Computed values

Fe₄NbSn in F-43m was studied in r2SCAN meta-GGA, where its 4d-projected electron count per Nb site in the occupied bands equals 4.4, its niobium 4d band centre (filled states only, Fermi level at zero) equals -2.53 eV, its 3d-projected electron count per Fe site in the occupied bands equals 6.8, its iron 3d band centre (filled states only, Fermi level at zero) equals -2.53 eV, its 5s-projected electron count per Sn site in the occupied bands equals 1.3 and its tin 5s band centre (filled states only, Fermi level at zero) equals -8.63 eV.
LaPSY in R3m was studied in r2SCAN meta-GGA, where its 5d-projected electron count per La site in the occupied bands equals 2.1, its 4f-projected electron count per La site in the occupied bands equals 0.2, its lanthanum 4f band centre (filled states only, Fermi level at zero) equals -2.56 eV, its 4d-projected electron count per Y site in the occupied bands equals 1.9, its 3p-projected electron count per P site in the occupied bands equals 3.9 and its phosphorus 3p band centre (filled states only, Fermi level at zero) equals -2.93 eV.
Br₂Hg₅O₄ in Ibam was studied in r2SCAN meta-GGA, where its 5d-projected electron count per Hg site in the occupied bands equals 9.8, its mercury 5d band centre (filled states only, valence band top at zero) equals -5.55 eV, its 2p-projected electron count per O site in the occupied bands equals 5.1, its oxygen 2p band centre (filled states only, valence band top at zero) equals -2.82 eV, its 4p-projected electron count per Br site in the occupied bands equals 5.7 and its bromine 4p band centre (filled states only, valence band top at zero) equals -1.79 eV.
Within r2SCAN meta-GGA, IrRh₃Si₄Y₂ in P-4m2 is found to have a 3p-projected electron count per Si site in the occupied bands of 2.8 and a silicon 3p band centre (filled states only, Fermi level at zero) of -4.21 eV.
CCrMo in P2₁/c was studied in r2SCAN meta-GGA, where its 4d-projected electron count per Mo site in the occupied bands equals 5.1, its molybdenum 4d band centre (filled states only, Fermi level at zero) equals -3.32 eV, its 3d-projected electron count per Cr site in the occupied bands equals 5.0, its chromium 3d band centre (filled states only, Fermi level at zero) equals -2.41 eV, its 2p-projected electron count per C site in the occupied bands equals 3.3 and its carbon 2p band centre (filled states only, Fermi level at zero) equals -5.01 eV.
C30H40Br2O2S2 in P-1 was studied in r2SCAN+rVV10, where its 2p-projected electron count per C site in the occupied bands equals 2.9, its carbon 2p band centre (filled states only, valence band top at zero) equals -5.42 eV, its 1s-projected electron count per H site in the occupied bands equals 0.7, its hydrogen 1s band centre (filled states only, valence band top at zero) equals -5.61 eV, its 2p-projected electron count per O site in the occupied bands equals 4.2 and its oxygen 2p band centre (filled states only, valence band top at zero) equals -4.91 eV.
Within r2SCAN meta-GGA, AgBS₂ in P2₁ is found to have a 4d-projected electron count per Ag site in the occupied bands of 9.8, a silver 4d band centre (filled states only, valence band top at zero) of -3.16 eV, a 2p-projected electron count per B site in the occupied bands of 2.2, a 3p-projected electron count per S site in the occupied bands of 4.5 and a sulfur 3p band centre (filled states only, valence band top at zero) of -3.45 eV.
Within r2SCAN meta-GGA, Co₃Ti₇ in P6₃mc is found to have a 3d-projected electron count per Ti site in the occupied bands of 2.9, a titanium 3d band centre (filled states only, Fermi level at zero) of -1.57 eV, a 3d-projected electron count per Co site in the occupied bands of 7.9 and a cobalt 3d band centre (filled states only, Fermi level at zero) of -2.21 eV.
Br₄CsGeRb in I4mm was studied in r2SCAN+rVV10, where its 5p-projected electron count per Cs site in the occupied bands equals 6.0, its cesium 5p band centre (filled states only, valence band top at zero) equals -8.32 eV, its 4p-projected electron count per Rb site in the occupied bands equals 6.0, its rubidium 4p band centre (filled states only, valence band top at zero) equals -11.15 eV, its 4s-projected electron count per Ge site in the occupied bands equals 1.9 and its germanium 4s band centre (filled states only, valence band top at zero) equals -7.02 eV.
Within r2SCAN+rVV10, BaCuSe₄Ta in P2₁/m is found to have a 5p-projected electron count per Ba site in the occupied bands of 6.0, a barium 5p band centre (filled states only, valence band top at zero) of -14.05 eV, a 3d-projected electron count per Cu site in the occupied bands of 9.7, a copper 3d band centre (filled states only, valence band top at zero) of -2.58 eV, a 5d-projected electron count per Ta site in the occupied bands of 3.9 and a 4p-projected electron count per Se site in the occupied bands of 4.7.
Within r2SCAN meta-GGA, Ge₂InSr₂ in P4/mbm is found to have a 5s-projected electron count per In site in the occupied bands of 1.3, an indium 5s band centre (filled states only, Fermi level at zero) of -5.24 eV, a 5p-projected electron count per In site in the occupied bands of 2.3, an indium 5p band centre (filled states only, Fermi level at zero) of -2.13 eV, a 4s-projected electron count per Ge site in the occupied bands of 1.5 and a germanium 4s band centre (filled states only, Fermi level at zero) of -8.06 eV.
ThPuS4 in P4/mmm was studied in r2SCAN meta-GGA, where its 3p-projected electron count per S site in the occupied bands equals 4.5 and its sulfur 3p band centre (filled states only, valence band top at zero) equals -2.16 eV.
AlO₈Si₃Tl in P-1 was studied in r2SCAN meta-GGA, where its 3p-projected electron count per Si site in the occupied bands equals 0.9, its silicon 3p band centre (filled states only, valence band top at zero) equals -4.62 eV, its 2p-projected electron count per O site in the occupied bands equals 5.2 and its oxygen 2p band centre (filled states only, valence band top at zero) equals -2.72 eV.
La4NS3Cl3 in P63mc was studied in r2SCAN meta-GGA, where its 5d-projected electron count per La site in the occupied bands equals 1.5, its lanthanum 5d band centre (filled states only, valence band top at zero) equals -2.58 eV, its 4f-projected electron count per La site in the occupied bands equals 0.2, its lanthanum 4f band centre (filled states only, valence band top at zero) equals -1.21 eV, its 2p-projected electron count per N site in the occupied bands equals 3.8 and its nitrogen 2p band centre (filled states only, valence band top at zero) equals -0.96 eV.
Ge₄Pt₃Rh in Pm was studied in r2SCAN meta-GGA, where its 4d-projected electron count per Rh site in the occupied bands equals 8.4, its rhodium 4d band centre (filled states only, Fermi level at zero) equals -3.09 eV, its 5d-projected electron count per Pt site in the occupied bands equals 8.9, its platinum 5d band centre (filled states only, Fermi level at zero) equals -4.28 eV, its 4s-projected electron count per Ge site in the occupied bands equals 1.5 and its germanium 4s band centre (filled states only, Fermi level at zero) equals -9.44 eV.
Within r2SCAN+rVV10, Tl3Ca2US6 in C2/m is found to have a 3p-projected electron count per S site in the occupied bands of 4.7 and a sulfur 3p band centre (filled states only, valence band top at zero) of -1.96 eV.